Simulation summary

Nitrogen on the silicon sublattice at the Si-core Lomer dislocation in SiC in #216 (Burgers vector 1/2⟨110⟩, line along ⟨110⟩, glide plane (001), core structure: 5/7 ring, one defect per 12.3 Å of line) was studied in r2SCAN meta-GGA (remark: the crystal between the cell's cores is strongly sheared), where its shortest interatomic distance from N in the bulk crystal (charge state +1) equals 1.68 Å and its Löwdin charge of N in the bulk, charge state +1 equals 0.04 e.